Computed values

Formula & Symmetry & System & Method & Remark & Result \\
\hline
Al$_7$BN$_8$ & Cm & Ag interstitial ($\mathrm{Ag_{i}}$), chemically ordered alloy & DD-RSH-CAM & a lower state may be missing; less sure for a partly filled d or f shell; this method missed its lab check & (+/0) donor level above the valence band 4.10 eV; (+/0) donor level below the conduction band 1.80 eV; (0/-) acceptor level above the valence band 4.58 eV; (0/-) acceptor level below the conduction band 1.32 eV \\
silicon atom replacing selenium in a free-standing GaSe monolayer & - & - & r2SCAN+rVV10 + spin-orbit coupling & such values missed their lab check & (2+/+) double donor level above the valence band -0.98 eV; (2+/+) double donor level below the conduction band 3.55 eV; ε(+2/+1) − E$_{vac}$ -7.04 eV; (+/0) donor level above the valence band -0.12 eV; (+/0) donor level below the conduction band 2.69 eV; ε(+1/0) − E$_{vac}$ -6.18 eV \\
MgZn$_3$Se$_4$ & P-43m & W dopant on a Zn site ($\mathrm{W_{Zn}}$), chemically ordered alloy & r2SCAN with HSE06 band edges & spin-orbit coupling matters here, and is left out; less sure for a partly filled d or f shell; the host's gap may be too narrow & (2+/+) double donor level above the valence band 1.38 eV; (2+/+) double donor level below the conduction band 1.26 eV \\
W interstitial embedded within the layer of free-standing monolayer WSi$_2$N$_4$ & - & - & r2SCAN+rVV10 & such values missed their lab check & (2+/+) double donor level above the valence band -0.57 eV; (2+/+) double donor level below the conduction band 2.81 eV; ε(+2/+1) − E$_{vac}$ -5.78 eV; (-/2-) double acceptor level above the valence band 2.71 eV; (-/2-) double acceptor level below the conduction band -0.47 eV; ε(-1/-2) − E$_{vac}$ -2.51 eV \\
P on S's site in free-standing monolayer WS2 (2H) under 2% biaxial tension & - & - & hybrid DFT (HSE06) & depends on the cell's size; such values missed their lab check & (+/0) donor level above the valence band -0.28 eV; (+/0) donor level below the conduction band 2.16 eV; ε(+1/0) − E$_{vac}$ -6.31 eV \\
c-BN & - & C dopant on a N site next to a Be dopant on a B site ($\mathrm{C_{N}}$–$\mathrm{Be_{B}}$), lowest-energy structure taken separately for each charge & DD-r2SCAN & the pair may not be bound; not checked against measurements & (-/2-) double acceptor level above the valence band 3.73 eV; pressure coefficient of ε(-1/-2) − E$_V$ 4 meV/GPa; pressure coefficient of E$_C$ − ε(-1/-2) 0 meV/GPa \\
baddeleyite (ZrO$_2$) & - & O vacancy next to a Ta dopant on a Zr site ($\mathrm{V_{O}}$–$\mathrm{Ta_{Zr}}$), lowest-energy structure taken separately for each charge & hybrid DFT (HSE06) & not checked against measurements & (0/-) acceptor level above the valence band 4.91 eV; pressure coefficient of ε(0/-1) − E$_V$ 1 meV/GPa; pressure coefficient of E$_C$ − ε(0/-1) -4 meV/GPa \\
wurtzite GaN & - & Zn dopant on a Ga site next to a F dopant on a N site ($\mathrm{Zn_{Ga}}$–$\mathrm{F_{N}}$), lowest-energy structure taken separately for each charge & hybrid DFT (HSE06) & not checked against measurements & (+/-) transition level above the valence band 3.17 eV; pressure coefficient of ε(+1/-1) − E$_V$ 0 meV/GPa; pressure coefficient of E$_C$ − ε(+1/-1) 38 meV/GPa \\
zinc blende ZnSe & - & As dopant on a Se site ($\mathrm{As_{Se}}$), lowest-energy structure taken separately for each charge & DD-r2SCAN & the spin is unsure; not checked against measurements & (+/0) donor level above the valence band 0.23 eV; pressure coefficient of ε(+1/0) − E$_V$ -103 meV/GPa; pressure coefficient of E$_C$ − ε(+1/0) 173 meV/GPa \\
ZrSiO4 & I41/amd & Cr on Si's site & r2SCAN with HSE06 band edges & less sure for a partly filled d or f shell; the host's gap may be too narrow; this method missed its lab check & (2+/+) double donor level above the valence band 1.71 eV; (2+/+) double donor level below the conduction band 4.74 eV; (+/0) donor level above the valence band 2.39 eV; (+/0) donor level below the conduction band 4.06 eV; (0/-) acceptor level above the valence band 4.21 eV; (0/-) acceptor level below the conduction band 2.24 eV \\
Al_Se point defect in suspended monolayer 1T-PtSe$_2$ & - & - & rev-vdW-DF2 & such values missed their lab check & (+/0) donor level above the valence band 0.08 eV; (+/0) donor level below the conduction band 1.23 eV; ε(+1/0) − E$_{vac}$ -5.78 eV; (0/-) acceptor level above the valence band 0.82 eV; (0/-) acceptor level below the conduction band 0.49 eV; ε(0/-1) − E$_{vac}$ -5.04 eV \\
rock salt PbSe & - & Na interstitial ($\mathrm{Na_{i}}$) & r2SCAN+rVV10 with HSE06 band edges + a hydrogenic model with r2SCAN's band mass & a lower state may be missing; spin-orbit coupling matters here, and is left out; this method missed its lab check & (+/0) donor level above the valence band 0.72 eV; (+/0) donor level below the conduction band 0.00 eV \\
alpha-Bi$_2$Se$_3$ & - & Ar interstitial ($\mathrm{Ar_{i}}$) & DD-RSH-CAM & the carriers may be the host's own; a charge may not be stable; a lower state may be missing; the guest may have taken a host atom's site; spin-orbit coupling matters here, and is left out; this method missed its lab check & (2+/0) transition level above the valence band 0.13 eV; (2+/0) transition level below the conduction band 0.62 eV \\
monoclinic HfO$_2$ & P2$_1$/c & oxygen divacancy ($\mathrm{V_{O}}$–$\mathrm{V_{O}}$), 4-fold Hf-coordinated O site (mean distance 2.20 Å) and 4-fold Hf-coordinated O site (mean distance 2.20 Å), total magnetic moment 1 μB for q = -1 and 0 μB for q = -2 & DFT (r2SCAN) & the spin is unsure; this method missed its lab check & (-/2-) double acceptor level above the valence band 4.45 eV; (-/2-) double acceptor level below the conduction band 0.13 eV \\
an extra Co atom in amorphous sp²-bonded BN & - & mean over cells' lowest sites & DFT (r2SCAN) & not checked against measurements; the glass is a bond-switching model; the guest binds to a flaw of the glass in some cells & (+/-) transition level above the valence band 0.89 eV \\
zinc blende GaAs & - & N dopant on an As site next to a Ga-on-As antisite defect ($\mathrm{N_{As}}$–$\mathrm{Ga_{As}}$), lowest-energy structure taken separately for each charge & hybrid DFT (HSE06) & - & (-/2-) double acceptor level above the valence band 0.81 eV; pressure coefficient of ε(-1/-2) − E$_V$ 14 meV/GPa; pressure coefficient of E$_C$ − ε(-1/-2) 104 meV/GPa \\
N on O's site in amorphous In-Ga oxide (In:Ga = 1:5) & - & mean over sites & hybrid DFT (HSE06) & a learned potential made the glass; not checked against measurements, and a related check on crystals missed & (+/-) transition level above the valence band 1.94 eV \\
Si-I & - & substitutional Te next to substitutional S ($\mathrm{Te_{Si}}$–$\mathrm{S_{Si}}$), lowest-energy structure taken separately for each charge & DFT (r2SCAN) & - & (2+/+) double donor level above the valence band 0.46 eV; pressure coefficient of ε(+2/+1) − E$_V$ -9 meV/GPa; pressure coefficient of E$_C$ − ε(+2/+1) -9 meV/GPa \\
sinoite (Si$_2$N$_2$O) & - & Co dopant on a Si site ($\mathrm{Co_{Si}}$), total spin moment of 6 μB in the +1 charge state and 5 μB in the 0 charge state & HISS & this method missed its lab check & (+/0) donor level above the valence band 0.75 eV; (+/0) donor level below the conduction band 6.68 eV \\
wurtzite AlN & - & Hf dopant on an Al site next to a Ge dopant on an Al site ($\mathrm{Hf_{Al}}$–$\mathrm{Ge_{Al}}$), lowest-energy structure taken separately for each charge & hybrid DFT (HSE06) & not checked against measurements & (-/2-) double acceptor level above the valence band 5.33 eV; pressure coefficient of ε(-1/-2) − E$_V$ 14 meV/GPa; pressure coefficient of E$_C$ − ε(-1/-2) 30 meV/GPa \\
YAl$_3$N$_4$ & Cm & Rh dopant on an Y site ($\mathrm{Rh_{Y}}$), chemically ordered alloy & hybrid DFT (HSE06) & less sure for a partly filled d or f shell; the host's gap may be too narrow & (-/2-) double acceptor level above the valence band 3.39 eV; (-/2-) double acceptor level below the conduction band 0.34 eV \\
HfZrO$_4$ & Pc & Ta dopant on a Hf site ($\mathrm{Ta_{Hf}}$), total spin moment of 0 μB in the -3 charge state and 1 μB in the -4 charge state & DD-r2SCAN & the host itself traps this carrier about as well & (3-/4-) transition level above the valence band 5.81 eV; (3-/4-) transition level below the conduction band 0.52 eV \\
MgO & Fm-3m & Mg vacancy next to a Ti dopant on a Mg site ($\mathrm{V_{Mg}}$–$\mathrm{Ti_{Mg}}$), lowest-energy structure taken separately for each charge & DFT (r2SCAN) & not checked against measurements & (-/2-) double acceptor level above the valence band 5.13 eV; pressure coefficient of ε(-1/-2) − E$_V$ 29 meV/GPa; pressure coefficient of E$_C$ − ε(-1/-2) 32 meV/GPa \\
CaF$_2$ & Fm-3m & Y dopant on a Ca site ($\mathrm{Y_{Ca}}$), total spin moment of 0 μB in the +1 charge state and 1 μB in the 0 charge state & HISS & one charge is never the lowest (negative U); this method missed its lab check & (+/0) donor level above the valence band 9.89 eV; (+/0) donor level below the conduction band 0.71 eV \\
InAlP2 & P-4m2 & Bi on Al's site & hybrid DFT (HSE06) & spin-orbit coupling matters here, and is left out & (2+/+) double donor level above the valence band 0.40 eV; (2+/+) double donor level below the conduction band 1.86 eV; (+/0) donor level above the valence band 0.91 eV; (+/0) donor level below the conduction band 1.35 eV \\
CuAu-I ordered InGaAs$_2$ & P-4m2 & Au dopant on a Ga site ($\mathrm{Au_{Ga}}$), chemically ordered alloy, most stable configuration at every charge state & DD-r2SCAN & the spin is unsure; not checked against measurements & (0/-) acceptor level above the valence band 0.34 eV; pressure coefficient of ε(0/-1) − E$_V$ 7 meV/GPa; pressure coefficient of E$_C$ − ε(0/-1) 92 meV/GPa \\
P_S in free-standing monolayer 2H-MoS$_2$ under 2% biaxial compressive strain & - & - & hybrid DFT (HSE06) & depends on the cell's size; such values missed their lab check & (+/0) donor level above the valence band -0.22 eV; (+/0) donor level below the conduction band 2.72 eV; ε(+1/0) − E$_{vac}$ -6.50 eV \\
rutile GeO$_2$ & - & Ag dopant on a Ge site ($\mathrm{Ag_{Ge}}$), total spin moment of 2 μB in the -1 charge state and 1 μB in the -2 charge state & DFT (r2SCAN) & this method missed its lab check & (-/2-) double acceptor level above the valence band 2.43 eV; (-/2-) double acceptor level below the conduction band 0.07 eV \\
anatase TiO$_2$ & - & Ni dopant on a Ti site ($\mathrm{Ni_{Ti}}$), total spin moment of 1 μB in the +1 charge state and 0 μB in the 0 charge state & HISS & the same atoms are lower as another defect; the host itself traps this carrier about as well; this method missed its lab check & (+/0) donor level above the valence band 1.40 eV; (+/0) donor level below the conduction band 3.07 eV \\
α-Al$_2$O$_3$ & - & Hf dopant on an Al site next to a Ca dopant on an Al site ($\mathrm{Hf_{Al}}$–$\mathrm{Ca_{Al}}$), lowest-energy structure taken separately for each charge & hybrid DFT (HSE06) & not checked against measurements & (+/0) donor level above the valence band 0.70 eV; pressure coefficient of ε(+1/0) − E$_V$ -4 meV/GPa; pressure coefficient of E$_C$ − ε(+1/0) 55 meV/GPa \\
cubic SrTiO$_3$ & Pm-3m & Rh dopant on a Ti site ($\mathrm{Rh_{Ti}}$) & DD-RSH-CAM & less sure for a partly filled d or f shell & (+/0) donor level above the valence band 1.26 eV; (+/0) donor level below the conduction band 3.01 eV; (0/-) acceptor level above the valence band 1.53 eV; (0/-) acceptor level below the conduction band 2.74 eV \\
excess Co atom in non-crystalline Zn$_2$SiO$_4$ & - & lowest-energy site per supercell, averaged over supercells & DFT (r2SCAN) & not checked against measurements; a learned potential made the glass; charge or spin leaves the guest in some cells; inside a band & (0/-) acceptor level above the valence band 3.21 eV \\